When tetrakis(dimethylamido)zirconium adsorbed on a full inhibitor layer of (dimethylamino)trimethylsilane (bound by SiMe3(NMe2) + H* → SiC3H9* + C2H7N; 2.8 per nm²) on a-SiO2 (4.1 OH/nm²) (A = 1.45 nm² per cell) is calculated with transition-state theory on HSE06-D3(BJ)//r2SCAN+rVV10 (remark: not checked against measurements; one patch of a glass that a learned potential made; the slab has a lower form; with estimated vibrations), the Arrhenius Ea for molecular desorption at 250 °C is 0.66 eV, the log10(k_des/s⁻¹) for molecular desorption at 150 °C is 11.2 and the log10(k_des/s⁻¹) for molecular desorption at 250 °C is 12.7.